First-principles data

When Ti substituting for Co at the coincidence interface of Si-terminated CoSi2(111) with Ta-terminated WC-type TaN(0001) (one solute atom per 0.86 nm², matched at 7:12 surface cells, rotated by 10.9°, TaN strained by -2.2% and -2.2%) is calculated with r2SCAN meta-GGA (remark: not checked against measurements; an idealized interface, with no sites tried inside the TaN; the conductor would break within itself first), the free-surface segregation energy from a substitutional site in bulk CoSi2 (negative if bound) (solute on the TaN fracture surface) is 0.13 eV.
When S substituting for Co at the coincidence interface of Si-terminated CoSi2(111) with Ti(0001) (one solute atom per 0.86 nm², matched at 7:12 surface cells, rotated by 10.9°, Ti strained by -2.2% and -2.2%) is calculated with r2SCAN meta-GGA (remark: not checked against measurements; an idealized interface, with no sites tried inside the Ti; the partner has distorted; the fracture surfaces are metastable; a lower, rearranged form isn't counted; the host has moments that may be an artifact; the interface was relaxed in a higher electronic state; the conductor would break within itself first), the free-surface segregation energy from a substitutional site in bulk CoSi2 (negative if bound) (solute on the CoSi2 fracture surface) is -2.32 eV.
We ran r2SCAN meta-GGA on substitutional C on the Si site at the Si-terminated CoSi$_2$(111)/β-Si$_3$N$_4$(0001) coincidence interface (0.49 nm² of interface per solute atom, surface cell ratio 4:1, relative rotation 0°, residual Si$_3$N$_4$ strain -1.2% / -1.2%) (remark: not checked against measurements; an idealized interface, with no sites tried inside the Si3N4; the fracture surfaces are metastable) and found that its free-surface segregation energy from a substitutional site in bulk CoSi2 (negative if bound) (solute on the CoSi2 fracture surface) is -0.65 eV.
When Cl substituting for Co at the coincidence interface of Si-terminated CoSi2(111) with Si-terminated 3C-SiC(111) (one solute atom per 1.10 nm², matched at 9:13 surface cells, rotated by 13.9°, SiC strained by 1.5% and 1.5%) is calculated with r2SCAN meta-GGA (remark: not checked against measurements; an idealized interface, with no sites tried inside the SiC; a lower, rearranged form isn't counted), the free-surface segregation energy from a substitutional site in bulk CoSi2 (negative if bound) (solute on the CoSi2 fracture surface) is -4.05 eV.